CaPo (space group Fm-3m), temperature: 300, bands: hse06, carriers: electrons, doping: 19 / phonons at Γ and the response to a field (r2SCAN+rVV10) / relative permittivity ε_r (static, AMSET input) 12.3 / effective polar optical phonon energy 25 meV